Task: estimate the RPBE result for Zr (hcp) bicrystal with a (30-31) symmetric tilt boundary, rotation axis [1-210] (remark: the same calculation in r2SCAN missed its lab check; a lower structure may exist; may depend on the cell's size).
Answer: grain-boundary energy, γ_GB 0.504 J/m2

Q: What does ωB97M-V//ωB97X-D3(BJ) give for the reaction NbF4(NCO)(g) + e⁻ → NbF4⁻(g) + NCO(g) (remark: not checked against measurements; far from the other functionals)?
A: The thermochemical threshold E_th(0 K) is 2.08 eV.

Q: What does r²SCAN+rVV10 give for W adatom on free-standing 1H-MoS2 monolayer with a MoS_6 vacancy, one Mo removed with all six nearest S (remark: this method missed its lab check; includes a lasting relaxation of the sheet; the empty opening is metastable)?
A: The ΔE_TS for atom permeation, referenced to the gas-phase atom is -7.83 eV, the saddle-point energy for W permeation through the sheet, relative to bulk W is 0.53 eV and the energy of the penetration transition state referenced to the adatom on the pristine sheet is -5.90 eV.

Task: estimate the RPBE-D3//r²SCAN+rVV10 result for atomic Cl adsorbed on α-cristobalite SiO2(101) with 4.9 Si-H per nm² (coverage 0.61 per nm², reacted: on 1 Si, H came loose from the slab, and in the surface 1 Si-H bond opened) (remark: not checked against measurements; other products may be lower).
Answer: reactive adsorption energy from the gas (negative if exothermic) -0.81 eV

Q: What does r2SCAN give for an H atom (neighbours Ga at 1.54 Å (which has 3 O), Zn at 2.07 Å (3 O); nearest O at 2.51 and 2.60 Å) at an O vacancy holding two H (charge 0; as two H on metals; the missing O was bonded to 1 In, 1 Ga and 2 Zn; nearest metals Zn at 1.7 Å, Ga at 1.9 Å, Zn at 2.3 Å, In at 2.4 Å and Zn at 3.5 Å) in amorphous In-Ga-Zn-O (In:Ga:Zn = 1:3:2) (remark: such values missed their lab check, which had only other elements; a learned potential made the glass)?
A: The ²H quadrupolar coupling constant (C_Q) is 0.081 MHz and the electric-field-gradient (EFG) asymmetry η is 0.16.

Q: What does RPBE on rescaled r²SCAN geometries give for an unsupported 1.07-nm-thick nanosheet with (111) faces, made of AlNi (Pm-3m, #221) (13-atomic-layer slab, Al termination on both surfaces, ordered F overlayer adsorbed on the upper one at a coverage of 7.1 atoms/nm², 300 K, current ∥ [1-21]) (remark: not checked against measurements)?
A: The ballistic electrical conductance per unit transverse length is 9.42 G₀/nm, the G_ballistic/A is 0.668 ×10¹⁵ S/m², the conductance per unit cross section relative to bulk in the ballistic limit is 0.658, the σ/σ_bulk (same constant τ) is 0.552 and the ballistic conductance relative to the clean film along the same crystal direction is 0.953.

Task: estimate the DD-PBE0 on HSE06 geometries result for the vacancy-vacancy pair (Vac_{Zn}–Vac_{Zn}) in ZnGaInO4 (P2/m, #10) (Ga and Zn ordered in rows, charge -1, spin 1/2, about C1 symmetry, nucleus: Ga with 4 O at 1.83 to 1.88 Å, 3.96 Å from the atom with the most spin).
Answer: ⁶⁹Ga quadrupolar coupling constant C_Q -24.4 MHz and Voronoi spin population of the atom 0.000 electrons

Q: What does transition-state theory on RPBE//r²SCAN+rVV10 give for the reaction In(CH3)3(g) + H* → In(CH3)2* + CH4(g) (exchange with a surface group; the molecule's C atom bonds to the surface group's H atom, and the rest of the molecule stays on the surface) at a surface N adatom on H-terminated AlN(0001)-(2×2) with N adatoms (periodic surface cell, 1.00 nm²) (remark: not checked against measurements; a higher saddle may lie on the way)?
A: The common logarithm of the barrier-crossing frequency per free site, in s⁻¹, from the gas at 1 Torr and 1100 °C is -4.7, the common logarithm of the barrier-crossing frequency per free site, in s⁻¹, from the gas at 1 Torr and 1350 °C is -3.8 and the common logarithm of the barrier-crossing frequency per free site, in s⁻¹, from the gas at 1 Torr and 1600 °C is -3.1.

Task: estimate the transition-state theory on rev-vdW-DF2//r²SCAN+rVV10 result for HfCl4 adsorbed on a full inhibitor layer of methanesulfonic acid (bound by MeSO3H → CH3SO3* + ½ H2; 5.7 per nm²) on bare Ru(0001) (1.57 nm² cell, gas at 10 Pa) (remark: not checked against measurements; with estimated vibrations).
Answer: log10 of the equilibrium fractional coverage by the intact molecule at 250 °C, ignoring reactions -0.4

Task: estimate the scalar-relativistic r²SCAN result for an isolated pair of neutral Na and Br atoms (lowest electronic state found, relative to the separate atoms) (remark: not checked against measurements).
Answer: potential energy of interaction with the atoms 0.5 Å apart 794.4 eV, potential energy of interaction with the atoms 0.6 Å apart 465.9 eV, potential energy of interaction with the atoms 0.7 Å apart 273.4 eV, potential energy of interaction with the atoms 0.8 Å apart 162.9 eV, potential energy of interaction with the atoms 0.9 Å apart 100.8 eV and potential energy of interaction with the atoms 1 Å apart 65.15 eV

Task: estimate the HSE06 result for I adatom on free-standing monolayer 2H-MoS2 (remark: such sites, shapes and spins missed their lab check).
Answer: z(I) − z(outer atomic plane), charge state q = 0 2.88 Å, Bader partial charge on the I atom, cell charge 0 -0.12 e, total magnetic moment (spin only) in charge state -1 0.0 μ_B, nearest-neighbour I–S distance in charge state -1 3.41 Å, z(I) − z(outer atomic plane), charge state q = -1 2.90 Å and Bader partial charge on the I atom, cell charge -1 -0.61 e

Q: What does scalar-relativistic r²SCAN give for an isolated pair of neutral Cr and In atoms (lowest electronic state found)?
A: The energy separation of the two lowest-lying electronic configurations found at an internuclear distance of 2.6 Å is 0.20 eV.

Task: estimate the r2SCAN result for an unsupported 1.84-nm-thick nanosheet with (110) faces, made of Al2Cu (I4/mcm, #140) (17 atomic planes, both surfaces truncated at the Al plane 1.35 Å above the next Al plane, ordered array of 4.9 N adatoms per nm² on the upper surface, current in the [001] direction at 300 K) (remark: not checked against measurements).
Answer: conductance per unit width in the ballistic limit (Fermi energy shifted by -0.2 eV) 14.8 G₀/nm, conductance per unit width in the ballistic limit (Fermi energy shifted by -0.1 eV) 14.4 G₀/nm, conductance per unit width in the ballistic limit (Fermi energy shifted by +0.1 eV) 14.5 G₀/nm and conductance per unit width in the ballistic limit (Fermi energy shifted by +0.2 eV) 14.2 G₀/nm

Task: estimate the r2SCAN result for cleavage on the (211) plane of NaCl (Fm-3m) (cut between atomic planes 1.14 Å apart, with Na and Cl outermost on both sides).
Answer: rigid decohesion energy at an opening of 1.05 Å 0.511 J/m2, rigid decohesion energy at an opening of 1.4 Å 0.715 J/m2, rigid decohesion energy at an opening of 1.9 Å 0.955 J/m2, rigid decohesion energy at an opening of 2.6 Å 1.188 J/m2, rigid decohesion energy at an opening of 3.6 Å 1.369 J/m2 and unrelaxed W_sep at large separation 1.536 J/m2

Task: estimate the HSE06 on r²SCAN geometries result for GaN (P63mc) with Si on 2.78% of the N sites (1.2×10²¹ cm⁻³) (periodic array of neutral dopants, at the undoped r2SCAN lattice, no spin-orbit coupling) (remark: not checked against measurements; one dopant per cell can't show mixed charge states).
Answer: no. of free carriers per dopant (host conduction or valence band) 0.00

Q: What does CCSD(T)//ωB97X-D3(BJ) give for the gas-phase dissociative ionization e⁻ + TeO2(OH) → TeO(OH) + O⁺ + 2 e⁻ (remark: not checked against measurements)?
A: The thermochemical threshold E_th(0 K) is 16.04 eV.

Q: What does r²SCAN on HSE06 geometries give for P on Si's site next to interstitial H in zinc-blende SiGe (F-43m) (an ordered alloy, charge +1, spin 1/2, about C3v symmetry, nucleus: Ge with 4 Si at 2.39 to 2.40 Å, 3.62 Å from the atom with the most spin, mean of 3 alike) (remark: this charge is never the stable one; the isotropic part lacks core polarization)?
A: The isotropic component of the germanium-73 hyperfine tensor is -11.5 MHz and the ⁷³Ge axial hyperfine parameter b (defined by A∥ = a + 2b) is -1.06 MHz.

Task: estimate the LAK on r²SCAN geometries result for an O atom (bonded to 3 In and 1 Ga; 2.46 Å from the defect) at an O vacancy (charge 0; the missing O was bonded to 1 In, 2 Ga and 1 Zn; nearest metals Ga at 1.6 Å, In at 1.7 Å, Ga at 2.5 Å, Zn at 2.6 Å and In at 3.8 Å) in amorphous In-Ga-Zn-O (In:Ga:Zn = 1:2:1) (remark: such values missed their lab check; a learned potential made the glass).
Answer: nuclear quadrupole coupling constant C_Q of ¹⁷O 1.75 MHz

Task: estimate the PBE0-D3(BJ)//ωB97X-D3(BJ) result for the gas-phase dissociative electron attachment e⁻ + SnCl3(OMe) → SnCl2(OMe) + Cl⁻ (remark: not checked against measurements).
Answer: thermochemical threshold E_th(0 K) -0.02 eV

Task: estimate the a mean-field microkinetic model on r²SCAN+rVV10//rev-vdW-DF2 (worse than guessing on published processes) result for thermal ALD of TiAl on Al-terminated γ-TiAl(110) from TiCpCl3, then AlH(CH3)2 (doses: 10 Pa for 2 s then 100 Pa for 10 s, with 5 s purges) (remark: this model missed its lab check; the model has no sink for the precursor's carbon, so any that stays limits growth; the slab's lower magnetic state isn't used; no growth of TiAl, with solid TiC favoured; that may be false, as this functional puts deposition too far uphill).
Answer: net areal density of Al atoms added per cycle at 100 °C 0.00 atoms/nm² and net areal density of Ti atoms added per cycle at 100 °C 0.00 atoms/nm²

Task: estimate the r²SCAN-D4/SMD//B3LYP-D4 result for the aqueous reaction H3PO4 + Al(OH)2(OAlF(OH)(H2O))(H2O) → P(O)(OH)2(OAlF(OH)(H2O)) + Al(OH)3(H2O) (in pure water, 1 M undissociated molecules, continuum solvation only) (remark: checked against only a few measurements).
Answer: Gibbs free energy of reaction at 25 °C 4.8 kJ/mol

Q: What does r²SCAN+rVV10 give for pseudomorphic Pt on monolayer WS2 (3 monolayers)?
A: The E_vac − E_F is 5.22 eV, the d_min between first-ML atoms and substrate S is 2.33 Å, the Bader partial charge per atom in the first layer is -0.03 e, the layer-resolved Hirshfeld spin moment per atom of the top layer, absolute value is 0.00 μ_B and the surface d-band center vs. E_F, top layer is -2.07 eV.

Q: What does r²SCAN+rVV10 give for SiMeCl3 adsorbed on bare W(110) (undissociated, 0.88 molecules/nm²) (remark: at best metastable, as a reacted form is lower in r2SCAN+rVV10)?
A: The shortest interfacial Cl-W bond, adsorbate Cl to substrate W is 2.74 Å, the largest-magnitude change in Si-Cl bond length on adsorption (signed) is 0.038 Å, the largest-magnitude change in Si-C bond length on adsorption (signed) is -0.009 Å and the largest-magnitude change in C-H bond length on adsorption (signed) is 0.005 Å.

Task: estimate the PBEsol ΔSCF on r²SCAN+rVV10 geometries result for an O atom (in C5O5W; bonded to C, and to Si of the surface) of reacted W(CO)6 (split into C5O5W (on Si) and CO (on Si)) on unpassivated silicon (100) in the p(2×2) tilted-dimer structure (0.85 nm⁻² coverage) (remark: its lab check passed, but had no case like this; other products may be lower).
Answer: O 1s binding energy (referenced to the vacuum level of the adsorbate-free surface, calibrated to one measured line) 538.56 eV